DFT results

amorphous InGaZnO4 of low density (4.75 g/cm³), O atom (bonded to 2 In and 2 Ga; 3.05 Å from the defect) at an O vacancy (charge 0; the missing O was bonded to 3 In; nearest metals In at 1.7 Å, In at 1.9 Å, In at 2.0 Å, Zn at 3.1 Å and Zn at 3.4 Å) by r²SCAN (remark: not checked against measurements; a learned potential made the glass; with the core hole its sign may differ) => initial-state O 1s binding energy relative to the average for oxygen in the defect-free film -0.20 eV, initial-state chemical shift of the O 1s XPS binding energy from the same atom's defect-free value 0.17 eV